Computed values

crystal, symmetry, case, theory, result
(10-10)-oriented DyCoC6N6 surface, P63/mmc, "terminated by 2 N, with Dy beneath", DFT (r2SCAN), outward relaxation of surface N atoms relative to the slab center 0.29 Å
tetragonal YC2, I4/mmm, "(001) surface, ending in C over Y", DFT (r2SCAN), outward relaxation of surface C atoms relative to the slab center -0.01 Å
(010)-oriented CdPt3 surface, Cmmm, "terminated by a half layer of Pt, with PtCd beneath", DFT (r2SCAN), outward relaxation of surface Pt atoms relative to the slab center -0.28 Å
(110)-oriented C2H5CdN3O5S surface, P-1, "H-terminated, with H, H, H, O, O, CN and H beneath", r²SCAN+rVV10, outward relaxation of surface H atoms relative to the slab center -0.10 Å